α-quartz SiO2 [P3221], B on Si's site next to Mg on Si's site, charge 0, C1 symmetry; PBEsol at r2SCAN's lattice; mean distance from B to 3 O neighbours (for the defect's B): 1.370 Å; bond length O-O (at the defect): 1.342 Å
an O vacancy near the interface of amorphous SiO2 on amorphous InGaZnO4, 3.1 Å into the amorphous InGaZnO4 from interface 2, total charge 0, reaction: the O vacancy + H2 → 2 H on its cations; RPBE + transition-state theory with a kT/h prefactor (remark: one path at one site in one model; an end point may not be fully relaxed; more than one step, with one saddle converged; the path dips below its end; not checked against measurements); log10 of the zero-point-corrected reverse rate per second (at 125 °C): 2.0; log10 of the zero-point-corrected reverse rate per second (at 400 °C): 6.7
GaN(0001), with three Cl for every four top Ga atoms, etch step *GaCl + HCl(g) → *GaCl-Cl + H (on 1 N) (HCl splitting its H-Cl bond), at a site where one N atom starts bonded to Ga at 1.93, Ga at 1.94, Ga at 1.95, Ga at 1.98 Å, 1.05 nm² cell; ωB97M-V//r2SCAN+rVV10 (remark: not checked against measurements; the polar slab has an unscreened field); adsorption energy before reaction (negative if bound): -0.20 eV; reaction energy (from the separated reactants to the product): 0.93 eV
bare anatase TiO2(101), F atom (bonded to 2 Ti of the surface) of reacted F2 (split into 2 × F (on Ti)), coverage 0.86 per nm²; PBEsol ΔSCF on r2SCAN+rVV10 geometries (remark: its lab check passed, but had no case like this; other products may be lower); core-level F 1s binding energy (from the vacuum level of the adsorbate-free surface, calibrated to one measured line): 690.18 eV
amorphous Ga2O3, Ga atom (bonded to 4 O at 1.82 to 1.89 Å) (the lower in coupling of 2 such), defect-free, quenched sample 3; HSE06 on r2SCAN geometries (remark: such values missed their lab check; a learned potential made the glass); quadrupole coupling C_Q of ⁷¹Ga: -18.0 MHz
gaseous Cd(NMe2)2; PBE0-D3(BJ); dipole moment: 0.48 D; HOMO energy: -5.56 eV; computed HOMO-LUMO gap: 4.83 eV; zero-point energy: 424.5 kJ/mol; standard entropy at 298 K: 431 J/(mol K); harmonic wavenumber of the strongest infrared band: 2934 cm-1
gaseous S(O)H2, name: dihydridooxosulfur; ωB97X-D3(BJ); Hirshfeld charge on the S atom: 0.27 e; Hirshfeld charge on the O atom: -0.38 e; Hirshfeld charge on each H atom: 0.06 e
amorphous ternary oxide containing gallium and zinc in a mole ratio of 1 to 5, Zn atom (bonded to 4 O; to 3 O without the defect; 3.25 Å from the defect) at an O vacancy (charge +2; the missing O was bonded to 4 Zn; nearest metals Zn at 1.9 Å, Zn at 2.4 Å, Zn at 2.7 Å, Zn at 2.8 Å and Ga at 3.1 Å); LAK on r2SCAN geometries (remark: such values missed their lab check; a learned potential made the glass; includes a lasting rearrangement of the glass); quadrupole coupling C_Q of ⁶⁷Zn: 19.2 MHz
IrMo3 [Pm-3n, cubic]; DFT-HSE06 (remark: not checked against measurements; the lattice has imaginary phonons at 295 K in one or more functionals); product ρλ of resistivity and mean free path (constant mean free path): 10.5 ×10⁻¹⁶ Ω m²
molybdenum [Im-3m, cubic], foreign Mn atom on the (110) crystal face, substitutional Mn on a top-layer Mo site at the step foot of unreconstructed vicinal (5 4 -1), 11.5 Å wide terraces, one Mn every 8.1 Å along the [1-11] step direction; DFT-PBEsol (remark: converged only to about 0.04 eV); change in the work function from the clean surface's: -0.01 eV
adsorbed Al(CH3)I2 on Al-terminated Al3Ta(110); optB88-vdW//rev-vdW-DF2 (remark: the same calculation in rev-vdW-DF2 missed its lab check); adsorption energy (negative if bound): -2.17 eV; formation energy (against Al(s), CH4(g), HI(g) and H2(g)): -3.68 eV
Si-terminated bare CoSi2(111) surface (outermost trilayer Si-Co-Si), I atom (bonded to Co and Si of the surface) of reacted HI (split into I (on Co and Si) and H (on Co)), at a coverage of 0.91/nm²; r2SCAN+rVV10 (remark: other products may be lower); bond length I-Co (to the surface): 2.63 Å; bond length I-Si (to the surface): 2.72 Å; height above the adsorbate-free surface's top heavy atom: 2.1 Å